Simulation summary

formula & space group & theory & result \\
\hline
CrIBr$_2$ & C2/m & DFT (r2SCAN) & r2SCAN saturation magnetization μ_0M_s 0.30 T \\
BaMo$_2$O$_4$ & C2/m & r²SCAN+U & total magnetic moment per atom 0.00 Bohr magnetons per atom \\